lone Cu adatom on Cu(111) precovered with 0.25 ML of O by r²SCAN+rVV10 (remark: not checked against measurements; the added element's arrangement is assumed) -> lowest hopping diffusion barrier 0.994 eV